DFT results

| Compound | System | Functional | Remark | Result |
|---|---|---|---|---|
| gaseous Ru(CO)(N2) | name: carbonyl(dinitrogen)ruthenium | ωB97X-D3(BJ) | - | zero-point energy 0.432 eV; lowest harmonic wavenumber 62 cm-1; highest harmonic wavenumber 2407 cm-1 |
| gaseous SiH3(SMe)⁺ | doublet, cation of: (methanethiolato)silane | ωB97X-D3(BJ) | - | zero-point energy 1.719 eV |
| gaseous GeCl3(O2CH)⁺ | doublet, cation of: trichloro(formato)germane | ωB97X-D3(BJ) | - | zero-point energy 0.771 eV; lowest harmonic wavenumber 41 cm-1; highest harmonic wavenumber 3063 cm-1 |
| gaseous SiF2Cl⁺ | singlet, cation of: chlorodifluorosilyl radical | ωB97X-D3(BJ) | - | zero-point energy 0.228 eV |
| gaseous Ag(PMe3)⁺ | singlet, cation of: (trimethylphosphine)silver | ωB97X-D3(BJ) | - | zero-point energy 3.145 eV |
| gaseous Hf(iPr)Cl3 | name: trichloro(isopropyl)hafnium | ωB97X-D3(BJ) | - | zero-point energy 2.610 eV |
| gaseous TiCl2(OEt)⁺ | singlet, cation of: dichloro(ethoxo)titanium | ωB97X-D3(BJ) | - | zero-point energy 2.015 eV |
| gaseous IrBr3⁻ | doublet, anion of: iridium tribromide | ωB97X-D3(BJ) | a ground state's spin is unsure | zero-point energy 0.059 eV |